Calculated properties

Task: estimate the LDA on r²SCAN geometries result for slip by 1/6[11-2] on (111) in GaSb (F-43m) (in the glide set) (remark: not checked against measurements).
Answer: γus (normal relaxation only) 1111 mJ/m² and GSFE at full slip (normal relaxation only) 51.1 mJ/m²

Q: What does r²SCAN+rVV10 give for layered hexagonal (held flat) Al0.67Sc0.33N with Mg on 4.17% of the cation sites and O on 4.17% of the anion sites (stress-free, one quasi-random Al30Sc16Mg2N46O2 cell) (remark: not checked against measurements)?
A: The a-axis lattice constant is 3.432 Å and the c lattice parameter is 4.302 Å.

Q: What does r²SCAN-D4//ωB97X-D3(BJ) give for the gas-phase dissociation TeH(iPr) → TeH + iPr (remark: not checked against measurements)?
A: The bond dissociation energy D_0 is 1.83 eV.

Q: What does r²SCAN-D4//ωB97X-D3(BJ) give for dissociative ionization of gaseous TaCl5(OH2) to TaCl5⁺ + H2O + 2e⁻ by electron impact (remark: not checked against measurements)?
A: The Eth (thermochemical, 0 K) is 10.79 eV.

Task: estimate the rev-vdW-DF2//r²SCAN+rVV10 result for the reaction O-H* + Hf(OtBu)4 → O-Hf(OtBu)3* + tBuOH (Hf(OtBu)4 = tetrakis(tert-butoxo)hafnium) at a full inhibitor layer of acetic acid (bound by AcOH + OH* → C2H3O2* + H2O; 3.4 per nm²) on amorphous SiO2 with 4.1 OH per 100 Å² of surface (lateral cell area: 1.45 nm²) (remark: not checked against measurements; one patch of a glass that a learned potential made; the separated products may be too high; the slab has a lower form).
Answer: ΔEr for non-interacting reactants going to non-interacting products -0.41 eV

Task: estimate the r²SCAN+rVV10 result for V_O near the a-HfO2/1L-WS2 interface (4-coordinated site (all Hf) in amorphous HfO2, 5.2 Å away from interface 1) (remark: one site in one model; one charge is only metastable; includes a wider rearrangement of the stack; not converged with the cell's size; a lower structure may be missing; the same calculation in HSE06 missed its lab check).
Answer: Fermi level at the +2/+1 charge-state crossover, relative to the monolayer WS2 VBM 3.44 eV and Fermi level at the +2/0 charge-state crossover, relative to the monolayer WS2 VBM 2.66 eV

Q: What does r2SCAN give for the H interstitial (H_i) in diamond-cubic germanium (Fd-3m) (global-minimum configuration found for each charge state)?
A: The relaxation volume for q = -1, EF at the VBM is 4.5 Å3, the relaxation volume of the defect with charge -1, electron chemical potential at the CBM is -2.9 Å3, the dE_f/dε_∥ ((001) biaxial strain, tension positive, charge state -1, EF = E_VBM) is -26 meV/%, the strain derivative of the defect formation energy for uniaxial stress along [110] (tensile strain positive), charge state -1, EF at the VBM, minimum over defect orientations is -14 meV/% and the strain coefficient of the formation energy (tension positive) for uniaxial loading along [110] with free lateral relaxation, most positive over orientations, charge -1, Fermi level at EV is -12 meV/%.

Task: estimate the r²SCAN+rVV10 result for initially bare MgO(100), after adsorbing 8.5 HBr per nm² (1.41 nm² cell) (remark: a rebuilt layer, which a real surface needn't reach).
Answer: mean Bader charge of lifted surface Mg bonded to 4 Br from the added atoms, before modification 1.74 e and final mean Bader charge on lifted surface Mg with 4 bonds to added Br 1.70 e

Task: estimate the HSE06 on r²SCAN geometries result for an O atom (bonded to 3 In and 1 Zn; to 4 In without the defect; 3.85 Å from the defect) at interstitial H (charge +1; as a hydroxyl; nearest metals Ga at 2.4 Å, In at 2.5 Å, Zn at 2.6 Å, In at 2.6 Å and Zn at 3.0 Å) in amorphous 2:1:1 indium-gallium-zinc oxide (remark: such values missed their lab check; a learned potential made the glass).
Answer: ¹⁷O quadrupole coupling C_Q (eQV_zz/h) -3.99 MHz

Q: What does r²SCAN+rVV10 give for Ni_4 on TiN(111):O, with O in all sites of the next N layer (lowest-energy geometry found, no chemical reaction with the support) (remark: this method missed its lab check; an idealized termination)?
A: The average adatom–adatom binding energy per atom of the cluster, isolated-adatom reference (positive = attractive) is 0.55 eV, the reaction energy for cluster(N) → cluster(N−1) + isolated adatom, all adsorbed is 0.78 eV, the excess energy per atom relative to the bulk metal is 1.78 eV and the cohesive energy per atom of the adsorbed cluster, including its bonding to the surface, vs. free atoms (positive = bound) is 3.07 eV.

Task: estimate the r2SCAN result for an O atom (neighbours Ga at 1.90 Å (which has 4 O), In at 2.15 Å (5 O), In at 2.15 Å (4 O), Zn at 2.21 Å (5 O); 2.62 Å from the defect) at an O vacancy (charge +1; the missing O was bonded to 1 In and 2 Ga; nearest metals In at 1.4 Å, Ga at 1.8 Å, Ga at 3.2 Å, Ga at 3.3 Å and Ga at 3.4 Å) in amorphous In-Ga-Zn oxide (In:Ga:Zn = 1:4:1) (remark: a learned potential made the glass; this form is never the stable one in HSE06).
Answer: s-orbital spin population in the atom's PAW sphere 0.005 electrons and np↑ − np↓ within the atomic PAW sphere 0.058 electrons

Task: estimate the BEEF-vdW on rev-vdW-DF2 geometries result for an ordered monolayer of the thiol C10H5F17S (R-SH → RS* + ½ H2, R = 1H,1H,2H,2H-perfluorodecyl) on clean Au(111) single-crystal surface (coverage 3.43 molecules nm⁻², 1 per surface cell) (remark: this kind of calculation missed its lab check; without the metal adatoms that real thiolates bind; such changes were mostly too negative; without the herringbone reconstruction).
Answer: work function change upon coating 0.09 eV

Q: What does r2SCAN give for the N interstitial (N_i) in monoclinic indium gallium zinc oxide (InGaZnO4) (P2/m) (net charge +3, row-wise ordering of Ga and Zn atoms)?
A: The Q_Zn (Bader, single atom at r = 3.1 Å from the defect centre) is 1.32 e, the mean Bader charge on 2 In atoms at 3.2 Å from the defect centre is 1.93 e, the mean Bader charge on 2 O atoms at 3.2 Å from the defect centre is -1.28 e, the Q_O (Bader, single atom at r = 3.4 Å from the defect centre) is -1.29 e, the Q_O (Bader, single atom at r = 4.0 Å from the defect centre) is -1.30 e and the Q_O (Bader, single atom at r = 4.3 Å from the defect centre) is -1.29 e.

Task: estimate the r²SCAN+rVV10 result for polar orthorhombic (Pca21) ZrO2 with Mg on 6.25% of the cation sites and compensating vacancies on 3.12% of the O sites (stress-free, one quasi-random Zr30Mg2O62 cell, uniform polarization reversal through the tetragonal structure) (remark: this method missed its lab check; real films switch at far lower fields).
Answer: homogeneous-switching coercive field from the path's steepest slope, forward 5.5 MV/cm and intrinsic Ec from the steepest slope of the path (backward) 4.6 MV/cm

Q: What does r2SCAN give for amorphous indium gallium oxide (In:Ga = 1:1 in atomic ratio) with interstitial hydrogen (charge -1, H bonded to an O whose Ga neighbours lie at 1.90 and 2.02 Å, next O at 2.19 Å from the H) (remark: a learned potential made the glass; this method's wavenumbers just missed their lab check)?
A: The calculated harmonic O-H stretch frequency is 3599 1/cm, the length of the O–H bond is 0.975 Å and the Bader charge on H is 0.62 e.

Task: estimate the RPBE ΔSCF on r²SCAN+rVV10 geometries result for a Ru atom (bonded to 7 C, and to 2 Al of the surface) of intact adsorbed tricarbonyl(2,3-dimethylbutadiene)ruthenium on clean (110) surface of RuAl (areal coverage of 1.00 per square nanometer) (remark: its lab check passed, but had no case like this; its calibration, in a metal, may not carry over; at best metastable, as a reacted form is lower; less sure for a transition metal in a compound).
Answer: Ru 3d5/2 core-level binding energy relative to EF (calibrated against one experimental peak) 280.27 eV

Q: What does rev-vdW-DF2 give for Hhfac adsorbed on Ir(111) (Hhfac: hexafluoroacetylacetone (enol))?
A: The ΔE_ZPE upon adsorption is -0.01 eV, the net Bader charge of the adsorbate is -0.72 e, the ΔΦ upon adsorption (1 adsorbate per 1.61 nm²) is 0.07 eV and the highest harmonic wavenumber of the adsorbate is 3053 1/cm.

Q: What does r²SCAN+rVV10 on rev-vdW-DF2 geometries give for an ordered monolayer of the amine C8H19N (R-NH2 → RNH2*, R = octyl) on bare W(110) (4.72 molecules per nm², 1 per cell) (remark: this kind of calculation missed its lab check; such changes were mostly too negative)?
A: The work function change upon coating is -3.06 eV.

Task: estimate the rev-vdW-DF2 on r²SCAN+rVV10 geometries result for lone Bi atom on a substrate-free h-BN monolayer with a four-atom hole left by taking out one B and its three nearest neighbours (remark: not checked against measurements).
Answer: trans-sheet penetration energy barrier measured from the as-landed position 3.18 eV

Q: What does LDA on PBEsol geometries give for randomly placed interstitial H atoms in WSi2 (I4/mmm) (3.2 per 100 lattice sites)?
A: The electronic density of states at the Fermi energy, N(EF) is 0.14 states/(eV atom).

Q: What does HSE06 on r²SCAN+rVV10 geometries give for a free-standing (110) film of 6 cation layers cut from tetragonal (P42/nmc) ZrO2 (indexed on a 3.6 × 3.6 × 5.2 Å cell, with 1 × (O replaced by 2 Cl) on each face per 26 Å² cell) (remark: not checked against measurements)?
A: The E(parent bulk) − E(monoclinic P21/c bulk) is 95.3 meV per cation.

Task: estimate the rev-vdW-DF2 result for the reaction MoOCl2* → MoCl2* + O* on Si-terminated Mo5Si3(110).
Answer: dTS(Mo-O), breaking bond 2.44 Å, magnitude of the imaginary vibrational wavenumber at the saddle point, slab kept rigid 246 1/cm, Bader charge on the adsorbate in the transition state (net) -2.05 e and ΔZPE‡ (forward) -0.04 eV

Q: What does RPBE at r²SCAN's lattice give for C on O's site next to Si on Al's site in α-Al2O3 (R-3c) (charge -3, C1 symmetry, local vibrational mode: the highest of 2, shared by the defect's C and Si) (remark: its lab check passed, but had no case like this)?
A: The harmonic frequency is 1116 1/cm.

Task: estimate the a collision-limit estimate on r²SCAN-D4//PBE0-D3(BJ) result for the gas-phase reaction Ag(Me-amd) → Ag + Me-amd (Me-amd: N,N'-dimethylacetamidinato) (remark: not checked against measurements).
Answer: maximum possible log10 k∞ at 200 °C, k∞ in s⁻¹ -3.0, maximum possible log10 k∞ at 300 °C, k∞ in s⁻¹ 0.4 and maximum possible log10 k∞ at 400 °C, k∞ in s⁻¹ 2.7